## Ru(0001), with a quarter layer of O in hcp hollows (2×2), C atom (bonded to 3 H and C, and to Ru of the surface) of intact adsorbed Mo(NtBu)2(NMe2)2, coverage 0.57 per nm²
PBEsol ΔSCF on r2SCAN+rVV10 geometries results
remark: its lab check passed, but had no case like this
C 1s BE (vs. EF, one-point calibration to experiment): 284.26 eV

## hydroxylated bixbyite Y2O3(111), with 3.1 bridging OH per nm², C atom (in C2H5Zn; bonded to 3 H and C) of the adsorbed product of the step O-H* + ZnEt2 → O-ZnEt* + C2H6, coverage 0.52 per nm²
PBEsol ΔSCF on r2SCAN+rVV10 geometries results
remark: its lab check passed, but had no case like this; the product may have lower forms
C 1s core-level binding energy (CLBE, from the surface's pre-adsorption vacuum level, aligned to one measured peak): 288.95 eV

## β-Si₃N₄ (10-10) with surface densities of 4.5 nm⁻² for NH₂ and 4.5 nm⁻² for NH, C atom (in C5H7O2, which has no bond to the surface; bonded to 3 H and C; one of 2 alike) of reacted acetylacetone (enol) (split into C5H7O2 (with no bond to the surface) and H (on N)), adsorbed at a surface density of 0.76 × 10¹⁴ per cm²
HSE06 ΔSCF on r2SCAN+rVV10 geometries results
remark: its lab check passed, but had no case like this; other products may be lower
C 1s core-level binding energy (CLBE, from the surface's pre-adsorption vacuum level, aligned to one measured peak): 289.27 eV

## clean Mo(110), C atom (in CH3Si; bonded to 3 H and Si) of reacted SiMeCl3 (split into CH3Si (on Mo) and 3 × Cl (on Mo)), adsorbed at a surface density of 0.89 × 10¹⁴ per cm²
PBEsol ΔSCF on r2SCAN+rVV10 geometries results
remark: its lab check passed, but had no case like this; other products may be lower
C 1s BE (vs. EF, one-point calibration to experiment): 284.11 eV